DFT results

Formula & Space group & Case & Method & Remark & Result \\
\hline
Ag-Co-Sn compound Ag$_5$CoSn$_2$ & Pmm2, No. 25 & - & LDA & - & density of states within about 0.2 eV of the Fermi level 0.547 states/eV per atom \\
mercury oxide (Hg$_2$O) & Pn$\bar{3}$m, No. 224 & - & PBE+U & doubtful & density of states within about 0.2 eV of the Fermi level 0.340 states/eV per atom \\
HfZrCl6 & P312 & at 3 GPa & LDA & - & density of states within about 0.2 eV of the Fermi level 0.632 states/eV per atom \\
zirconium titanium silicide (ZrTiSi$_2$) & Pmmm, No. 47 & - & WC & - & density of states within about 0.2 eV of the Fermi level 0.517 states/eV per atom; mean Fermi velocity 4.538 10⁵ m/s \\
In$_2$NSb & R3m, No. 160 & - & r2SCAN & - & density of states within about 0.2 eV of the Fermi level 0.305 states/eV per atom \\
Se$_2$Te$_2$VW & P3m1, No. 156 & in the unit cell of TaWSe$_2$Te$_2$ & PBE & - & density of states within about 0.2 eV of the Fermi level 0.167 states/eV per atom; spin polarisation near the Fermi level -50.57 %; largest spin moment on one atom 1.188 μB \\
Cd2HgH6 & Immm & - & PBEsol & - & density of states within about 0.2 eV of the Fermi level 0.168 states/eV per atom \\
cobalt nickel silicide (CoNi$_2$Si$_6$) & I4/mmm, No. 139 & under +6.75% shear between [001] and [100] & RPBE & - & density of states within about 0.2 eV of the Fermi level 0.185 states/eV per atom \\
B$_3$P$_3$Pd & Amm2, No. 38 & - & GFN1-xTB (tight binding) & - & density of states within about 0.2 eV of the Fermi level 0.103 states/eV per atom \\
bismuth ruthenium aluminum oxide (BiRuAl$_2$O$_6$) & R3, No. 146 & at 5 GPa & r2SCAN & - & density of states within about 0.2 eV of the Fermi level 0.376 states/eV per atom; spin polarisation near the Fermi level -99.93 %; largest spin moment on one atom 0.789 μB \\
SrCu2Ge2 & I4/mmm & - & rSCAN & - & density of states within about 0.2 eV of the Fermi level 0.300 states/eV per atom \\
NiTe & R3m & - & LDA & - & density of states within about 0.2 eV of the Fermi level 0.572 states/eV per atom \\
Zr2Ta3C2N3 & I4mm & - & r2SCAN & - & density of states within about 0.2 eV of the Fermi level 0.321 states/eV per atom \\
titanium niobium oxide (TiNbO$_4$) & I$\bar{4}$m2, No. 119 & uniaxially strained by -0.8% along [110] & r2SCAN & - & density of states within about 0.2 eV of the Fermi level 0.427 states/eV per atom; spin polarisation near the Fermi level 78.77 %; largest spin moment on one atom 0.505 μB; energy relative to the unstrained cell 0.327 meV/atom; uniaxial stress, positive in tension -0.969 GPa \\
CoCuIn & P3m1 & +1% biaxial strain in the (0001) plane & LDA & - & density of states within about 0.2 eV of the Fermi level 0.747 states/eV per atom; energy relative to the unstrained cell 2.663 meV/atom; mean in-plane stress, positive in tension 3.327 GPa \\
nickel magnesium aluminum carbide (Ni$_6$MgAlC$_2$) & P4/mmm, No. 123 & at 10 GPa & PBE & - & density of states within about 0.2 eV of the Fermi level 0.525 states/eV per atom \\
Hf-Mo-Cr compound HfMo$_2$Cr & P2/m, No. 10 & under +2.25% shear between [010] and [100] & PBEsol & - & density of states within about 0.2 eV of the Fermi level 0.845 states/eV per atom; mean Fermi velocity 4.423 10⁵ m/s; energy relative to the unstrained cell 1.954 meV/atom; shear stress 1.848 GPa \\
Cd3P2 & P-3m1 & - & PBEsol+D3(BJ) & - & density of states within about 0.2 eV of the Fermi level 0.199 states/eV per atom \\
ruthenium silicide (RuSi$_2$) & Fm$\bar{3}$m, No. 225 & - & PBE & - & density of states within about 0.2 eV of the Fermi level 0.781 states/eV per atom; mean Fermi velocity 5.340 10⁵ m/s \\
hexagonal B$_2$Hf & - & (0001) plane strained biaxially by +2.4%, remaining dimensions unchanged & LDA (VWN)+SOC & - & density of states within about 0.2 eV of the Fermi level 0.108 states/eV per atom \\
gallium phosphide (GaP) & P$\bar{6}$m2, No. 187 & - & PBE+SOC & - & density of states within about 0.2 eV of the Fermi level 0.426 states/eV per atom; mean Fermi velocity 10.24 10⁵ m/s; energy relative to the zinc blende structure 523.6 meV/atom \\
tin antimonide (SnSb$_7$) & R3m, No. 160 & - & r²SCAN+D3(BJ) & - & density of states within about 0.2 eV of the Fermi level 0.292 states/eV per atom \\
hafnium niobium sulfide (HfNbS$_4$) & - & nanosheet & PBE & - & density of states within about 0.2 eV of the Fermi level 0.380 states/eV per atom \\
TiRh & Pm-3m & on the lattice of TiCo & LDA & - & density of states within about 0.2 eV of the Fermi level 1.201 states/eV per atom; mean Fermi velocity 3.885 10⁵ m/s \\
PdNiGeSi & Pm & +2.4% uniaxial strain along [100] & PBE & - & density of states within about 0.2 eV of the Fermi level 0.298 states/eV per atom \\
C$_2$CoFeO$_6$ & R$\bar{3}$, No. 148 & -0.8% (0001) biaxial strain & LDA & - & density of states within about 0.2 eV of the Fermi level 0.857 states/eV per atom; spin polarisation near the Fermi level -97.78 %; largest spin moment on one atom 3.625 μB; energy relative to the unstrained cell 1.079 meV/atom; mean in-plane stress, positive in tension -2.352 GPa \\
Ru-Mn-Pt-Ni compound Ru$_2$MnPt$_3$Ni$_2$ & Cmmm, No. 65 & - & PBEsol & - & density of states within about 0.2 eV of the Fermi level 1.496 states/eV per atom; spin polarisation near the Fermi level -1.60 %; largest spin moment on one atom 2.618 μB \\
BGaNP & P3m1, No. 156 & at 0.5 GPa & rev-vdW-DF2 & - & density of states within about 0.2 eV of the Fermi level 0.151 states/eV per atom; mean Fermi velocity 11.97 10⁵ m/s \\
Co-Ru-Al compound CoRuAl$_2$ & P4/mmm, No. 123 & uniaxially strained by +1.5% along [001] & PBE & - & density of states within about 0.2 eV of the Fermi level 0.558 states/eV per atom; mean Fermi velocity 3.917 10⁵ m/s; energy relative to the unstrained cell 2.110 meV/atom; uniaxial stress, positive in tension 3.456 GPa \\
Ag-Au-Cu-Sn compound Ag$_3$AuCu$_2$Sn$_2$ & Amm2, No. 38 & at 20 GPa & LAK & - & density of states within about 0.2 eV of the Fermi level 0.241 states/eV per atom \\
NiCuAl3 & P3m1 & at 5 GPa & PBEsol & - & density of states within about 0.2 eV of the Fermi level 0.194 states/eV per atom \\
tantalum vanadium tungsten nitride (TaVWN$_3$) & Amm2, No. 38 & at 3 GPa & optB86b-vdW & - & density of states within about 0.2 eV of the Fermi level 0.413 states/eV per atom \\